Simulation summary

Q: What does revPBE give for cadmium on the germanium site in dinickel germanide (Ni<sub>2</sub>Ge) (space group P6<sub>3</sub>/mmc) (8.33% Cd doping)?
A: The density of states within about 0.4 eV of the Fermi level is 0.616 states/eV per atom.